Simulation summary

According to DD-RSH-CAM, the point defect Ni_Ge in zincblende Ge₀.₅Si₀.₅ has a distance from the Ni atom to its nearest neighbour, Si (charge 0) of 2.36 Å, a displacement of the Ni atom from the lattice site (charge 0) of 0.19 Å, a distance from the Ni atom to its nearest neighbour, Si (charge -1) of 2.34 Å, a displacement of the Ni atom from the lattice site (charge -1) of 0.16 Å, a distance from the Ni atom to its nearest neighbour, Si (charge -2) of 2.34 Å and a displacement of the Ni atom from the lattice site (charge -2) of 0.12 Å.